Calculated properties

Task: estimate the r²SCAN result for InSbTe2 (No. 141).
Answer: least plasma energy over polarisations 2.55 eV

Q: What does r2SCAN+rVV10 give for CaTaN2 (No. 194)?
A: The least plasma energy over polarisations is 2.71 eV, the share of sunlight that a flat surface absorbs is 71 %, the plasmonic quality −ε1/ε2 at 1550 nm is 2.36, the reflectance at 1550 nm is 74 %, the transmittance of daylight through a film 10 nm thick is 68 % and the contrast of the reflectance between polarisations at 1550 nm is 17 points.

Q: What does r2SCAN+rVV10 give for NaCaTa2N4 (No. 166)?
A: The least plasma energy over polarisations is 1.92 eV, the share of sunlight that a flat surface absorbs is 59 %, the plasmonic quality −ε1/ε2 at 1550 nm is 2.91, the reflectance at 1550 nm is 88 %, the transmittance of daylight through a film 10 nm thick is 79 % and the contrast of the reflectance between polarisations at 1550 nm is 11 points.

Task: estimate the r2SCAN+rVV10 result for ZrSCl (No. 59).
Answer: least plasma energy over polarisations 0.86 eV, share of sunlight that a flat surface absorbs 57 %, plasmonic quality −ε1/ε2 at 633 nm 0.00 and reflectance at 633 nm 40 %

Task: estimate the r2SCAN+rVV10 result for Y2Tl2C (No. 164) (wavelength: 633, thickness: 10).
Answer: least plasma energy over polarisations 1.82 eV, reflectance at 633 nm 47 %, plasmonic quality −ε1/ε2 at 633 nm 0.00, lightness L* 74, redness a* 1 and yellowness b* -7

Task: estimate the r2SCAN+rVV10 result for NaBa2O (Cmme).
Answer: least plasma energy over polarisations 2.11 eV, share of sunlight that a flat surface absorbs 46 %, plasmonic quality −ε1/ε2 at 1550 nm 1.01, reflectance at 1550 nm 73 % and contrast of the reflectance between polarisations at 1550 nm 13 points

Q: What does PBE give for InPb2Te (No. 166) (wavelength: 532, thickness: 10)?
A: The least plasma energy over polarisations is 6.56 eV, the reflectance at 532 nm is 69 %, the plasmonic quality −ε1/ε2 at 532 nm is 0.86, the lightness L* is 87, the redness a* is 2 and the yellowness b* is -3.

Task: estimate the PBEsol result for LiCaMg (Imma) (wavelength: 350, thickness: 10).
Answer: least plasma energy over polarisations 4.80 eV, ratio of the second-greatest to the greatest of the three principal plasma energies 0.89, reflectance at 350 nm 50 %, plasmonic quality −ε1/ε2 at 350 nm 0.84, lightness L* 92 and redness a* -1